Crystal  Space group  System  Method  Result
rutile SnO$_{2}$  P4$_{2}$/mnm, #136  defect pair of Ta at the Sn position and Zn at the Sn position (Ta$_{\mathrm{Sn}}$–Zn$_{\mathrm{Sn}}$), q = 0, S = 1/2, approximate Cs symmetry  HSE  net spin on all the O atoms 1.02 electrons; net spin on all the Sn atoms -0.01 electrons; net spin on all the Ta atoms 0.00 electrons; net spin on all the Zn atoms 0.00 electrons
monoclinic ZrO$_{2}$  P2$_{1}$/c, #14  Tc at the Zr position (Tc$_{\mathrm{Zr}}$), q = 0, S = 3/2, approximately C1 symmetry  DD-PBE0 on HSE06 geometries  net spin on all the O atoms 0.52 electrons; net spin on all the Tc atoms 2.42 electrons; net spin on all the Zr atoms 0.06 electrons